clean Si(001)-(2×1) surface with P as the topmost atomic layer, neutral Pb atom on Si's site, 2.36 nm² supercell by RPBE//r2SCAN+rVV10 (remark: r2SCAN+rVV10 missed its lab check; includes a rearrangement of the surface) -> segregation energy from the ninth atomic layer to the third atomic layer (under a dimer row) (negative if favourable) 0.42 eV